Simulation summary

Q: What does rev-vdW-DF2 give for adsorbed CH3C(CH2)CH2 on Ru(10-11) (remark: this method missed its lab check)?
A: The formation energy referenced to gas-phase CH4 and H2 is 1.75 eV.

Q: What does rev-vdW-DF2 give for CH2CH2OH adsorbed on Mo(110) with an Br precoverage of 5.3 nm⁻² (periodic surface cell of 1.12 square nanometres) (remark: this method missed its lab check on clean surfaces; the layer rearranges into a higher form than its reference, and a lower one may exist)?
A: The formation energy (gas-phase references: CH4, H2O, H2) is 1.47 eV and the change in adsorption energy relative to the clean surface (positive = weaker binding) is 0.58 eV.

Task: estimate the HISS result for F on O's site in amorphous InGaZnO4 of low density (4.75 g/cm³) (at an O site originally bonded to Ga at 1.82 Å, In at 2.15 Å, In at 2.16 Å, Fermi level at the conduction band minimum, against ½F2 and ½O2) (remark: a learned potential made the glass; not checked against measurements; one site in one model; includes a lasting rearrangement of the glass).
Answer: E_f (q = -1) -0.40 eV